Compound  Case  Method  Remark  Result
Ru(0001) (clean surface)  reaction Ru(tmm)(CO)3 → Ru(tmm)(CO)2* + CO* (Ru(tmm)(CO)3 = tricarbonyl(trimethylenemethane)ruthenium) at a full inhibitor layer of acetylacetone (enol) (bound by Hacac → C5H7O2* + ½ H2; 2.5 per nm²), less one molecule per cell,, 1.57 nm² cell  r²SCAN+rVV10  -  Bader partial charge on the reacting C atom in the transition-state structure 0.54 e
clean molybdenum (110) surface  reaction NMe2* → NMe* + CH3* (ligand's decomposition on a metal; following HNMe2 → NMe2* + H), 1.12 nm² cell  r²SCAN+rVV10  -  q_Bader of the reacting C atom at the TS -0.12 e; q_Bader of the reacting N atom at the TS -1.14 e
amorphous SiO2 film surface with an areal OH density of 4.1/nm²  reaction [C5H12O2Si]H* + RuO4 → [C5H12O2Si]ORuO2(OH)* at a full inhibitor layer of trimethoxy(propyl)silane (bound by Si(nPr)(OMe)3 + H* → SiC5H13O2* + CH4O; 2.8 per nm²), 1.45 nm² cell  r²SCAN+rVV10  an unconfirmed saddle; one patch of a glass that a learned potential made; the slab has a lower form  Bader partial charge on the reacting C atom in the transition-state structure -0.07 e; Bader partial charge on the reacting H atom in the transition-state structure 0.40 e
W(110) (clean surface)  reaction Ru(EtCp)2 → C14H17Ru* + H* (by C-H scission; Ru(EtCp)2 = bis(ethylcyclopentadienyl)ruthenium) at a full inhibitor layer of bis(dimethylamino)dimethylsilane (bound by SiMe2(NMe2)2 → SiC4H12N* + C2H6N*; 1.3 per nm²), 1.48 nm² cell  r²SCAN+rVV10  an unconfirmed saddle; the inhibitors move aside, over an unknown barrier  Bader partial charge on the reacting C atom in the transition-state structure -0.34 e; Bader partial charge on the reacting H atom in the transition-state structure -0.10 e
Cu(111) (clean surface)  reaction C5H4N* + H2O → pyridine + OH* at a full inhibitor layer of pyridine (bound by pyridine → C5H4N* + ½ H2; 4.7 per nm²), 1.48 nm² cell  r²SCAN+rVV10  -  Bader partial charge on the reacting C atom in the transition-state structure 0.23 e; Bader partial charge on the reacting N atom in the transition-state structure -1.29 e; Bader partial charge on the reacting O atom in the transition-state structure -1.17 e; Bader partial charge on the reacting H atom in the transition-state structure 0.49 e
bilayer-stepped 4H-SiC(000-1):H surface  reaction H* + H* → H2(g) (recombinative desorption) at an atom of a step's edge and a top atom bonded to it (Si-H and C-H), 2.62 nm² cell  r²SCAN+rVV10  -  q_Bader of the reacting C atom at the TS -2.71 e; q_Bader of the reacting Si atom at the TS 2.88 e